Within transition-state theory with Eckart tunneling on r²SCAN-D4//ωB97X-D3(BJ), the abstraction reaction SiH2Cl2 + H → SiHCl2 + H2 in the gas phase is found to have a log10 of the rate constant in cm³ molecule⁻¹ s⁻¹ (100 °C, high-pressure limit) of -9.1, a log10 of the rate constant in cm³ molecule⁻¹ s⁻¹ (200 °C, high-pressure limit) of -9.2, a log10 of the rate constant in cm³ molecule⁻¹ s⁻¹ (300 °C, high-pressure limit) of -9.3 and a log10 of the rate constant in cm³ molecule⁻¹ s⁻¹ (400 °C, high-pressure limit) of -9.3.
A Ga atom (bonded to 4 O at 1.82 to 1.88 Å) (the lower in coupling of 2 such) in amorphous InGaZnO_x (In/Ga/Zn molar ratio 5/1/3) (defect-free, melt-quenched sample 1) was studied in LAK on r²SCAN geometries (remark: such values missed their lab check; a learned potential made the glass), where its quadrupole coupling C_Q of ⁷¹Ga equals -13.3 MHz.
scission of CH2NH* into CH2N* and H* on the (011) face of PtSi terminated by Si (axes b < a < c) was studied in rev-vdW-DF2 (remark: this method missed its lab check), where its activation barrier from the adsorbed reactant equals 1.48 eV and its energy of the transition state relative to the gas-phase reactant equals -0.54 eV.
An O atom (neighbours Ga at 1.83 Å (which has 4 O), In at 2.11 Å (6 O), In at 2.18 Å (6 O), In at 2.27 Å (6 O)) in amorphous InGaZnO4 (defect-free, quenched sample 5) was studied in r²SCAN (remark: not checked against measurements; a learned potential made the glass), where its initial-state O 1s binding-energy shift (relative to its element's mean in the defect-free film) equals 0.20 eV.
A random distribution of C on the Si sublattice of NiSi2 (Fm-3m, cubic) (mean over directions with stationary atoms, defect-to-lattice-site ratio 2.9:100, or 4% of the silicon positions) was studied in r²SCAN + Kubo-Greenwood on PBEsol geometries (remark: not checked against measurements; the extrapolation to zero broadening is over 20% unsure), where its residual resistivity equals 22.2 μΩ cm and its residual resistivity per defect concentration equals 7.7 μΩ cm per % of sites.
A random distribution of H on the N sublattice of Ta2N (P-3m1, trigonal) (mean over directions with stationary atoms, defect-to-lattice-site ratio 12.1:100, or 36% of the nitrogen positions) was studied in r²SCAN + Kubo-Greenwood on PBEsol geometries (remark: not checked against measurements; a cell changed shape, which a film might not allow), where its residual resistivity equals 129 μΩ cm and its residual resistivity per defect concentration equals 11 μΩ cm per % of sites.
Cl on O's site next to a vacancy of O in monoclinic ZrO2 (P21/c) (charge -2, spin 1/2, on the O site with 4 Zr at a mean 2.21 Å and the O site with 3 Zr at a mean 2.09 Å, about C1 symmetry, nucleus: Zr with 6 O at 2.06 to 2.26 Å, 3.47 Å from the atom with the most spin) was studied in DD-PBE0 on HSE06 geometries (remark: not checked against measurements), where its quadrupole coupling eQVzz/h of ⁹¹Zr equals -37.7 MHz.
Oxygen-site sulfur in rutile SnO2 (P42/mnm, tetragonal) was studied in r²SCAN with HSE06 band edges (remark: an unsure finite-size correction; the host's gap may be too narrow), where its transition level above valence band (+6/+4) equals 0.94 eV, its transition level below conduction band (+6/+4) equals 1.91 eV, its transition level above valence band (+4/0) equals 1.27 eV and its transition level below conduction band (+4/0) equals 1.58 eV.
gaseous Sn(allyl)Cl3 (name: (allyl)trichlorotin) was studied in r²SCAN-D4//ωB97X-D3(BJ) (remark: not checked against measurements), where its vertical ionization energy equals 9.36 eV, its adiabatic ionization energy (the cation is rearranged) equals 8.80 eV, its vertical electron affinity equals 0.60 eV and its adiabatic electron affinity (the anion is in loosely held pieces) equals 2.24 eV.
Interstitial O in wurtzite GaN (P63mc) (charge -1, spin 1/2, about Cs symmetry, nucleus: Ga with 4 N at 1.94 to 2.01 Å and 1 O at 2.11 Å, 1.94 Å from the atom with the most spin, mean of 2 alike) was studied in HSE06 (remark: this charge is never the stable one), where its quadrupole coupling eQVzz/h of ⁶⁹Ga equals -21.0 MHz, its field-gradient asymmetry η equals 0.29, its net spin on the atom (in its Voronoi cell) equals -0.007 electrons, its net s spin on the atom (in its PAW sphere) equals -0.003 electrons, its net p spin on the atom (in its PAW sphere) equals -0.005 electrons and its net d spin on the atom (in its PAW sphere) equals 0.002 electrons.
Within PBE0-D3(BJ)/SMD//B3LYP-D4, the reaction of HF2⁻ with Si(OSiH3)3-GeH3 in water, breaking the Si–Ge bond (cluster model of native-oxide-covered SiGe) (microsolvated by 3 extra waters, 1 mol/L etchant, associative route) (remark: this method missed its lab check; the change with temperature is unreliable; B3LYP-D4 and ωB97M-V disagree, so the saddle may be misplaced; ωB97M-V's barriers for Ge and SiGe are far above those from measured etch rates) is found to have a log10 of the Eyring rate per bond in s⁻¹ (80 °C, 1 mol/L of etchant) of 1.2.
the gas-phase reaction NiCp2 + NH3 → NiCp(NH2) + CpH was studied in ωB97M-V//PBE0-D3(BJ) (remark: not checked against measurements), where its reaction enthalpy at 298 K equals 122.7 kJ/mol, its Gibbs energy of reaction at 298 K and 1 bar equals 107 kJ/mol, its Gibbs energy of reaction at 500 K and 1 bar equals 96 kJ/mol and its Gibbs energy of reaction at 700 K and 1 bar equals 85 kJ/mol.
Within HSE06-D3(BJ)//r²SCAN+rVV10, the reaction O-H* + MoCl5 → O-MoCl4* + HCl at a full inhibitor layer of benzenethiol (bound by PhSH + OH* → C6H5S* + H2O; 2.7 per nm²) on a-Al2O3 slab with 7.2 surface OH per nm² (1.11 nm² supercell) (remark: not checked against measurements; from a constrained structure, not a true saddle; one patch of a glass that a learned potential made; the slab has a lower form) is found to have a transition-state energy (relative to the separated reactants) of -0.44 eV, an activation barrier (from the adsorbed state) of 1.40 eV and a shift of the transition-state energy by the inhibitor (inhibited less uninhibited surface, each at its best site) of 1.01 eV.
the Br–Nb pair (neutral atoms, isolated) (zero of energy at infinitely separated atoms, lowest electronic state obtained) was studied in scalar-relativistic CCSD(T) (remark: not checked against measurements), where its interaction energy (0.4 Å apart) equals 4208.1 eV, its interaction energy (0.45 Å apart) equals 3061.1 eV, its interaction energy (0.5 Å apart) equals 2225.3 eV, its interaction energy (0.6 Å apart) equals 1184.4 eV, its interaction energy (0.7 Å apart) equals 688.2 eV and its interaction energy (0.8 Å apart) equals 428.7 eV.
V_O near the a-Al2O3/a-In3GaZn2O8 interface (2.3 Å deep in the a-In3GaZn2O8 layer measured from interface 1, bonded to 2 Ga and 1 Zn) was studied in HISS (remark: one site in one model; includes a wider rearrangement of the stack; not converged with the cell's size; a lower structure may be missing; the same calculation in HSE06 missed its lab check), where its effective correlation energy U (charge +1) equals -1.35 eV.
Within PBEsol, the band of the skeletal bend at N bonded to two C and Hf (mixed with the motion of the slab's own bonds; skeletal bend at Hf bonded to three N and two Si; 2 modes per cell) at the reacting site after the step Hf(NEtMe)4 → Hf(NEtMe)3* + NEtMe* on bare Si(100), with buckled dimers (p(2×2)) (1.2 nm² cell) (remark: not checked against measurements; the product may have lower forms; rough, from few k-points) is found to have an infrared intensity (per cell, summed over both in-plane directions) of 34 km/mol.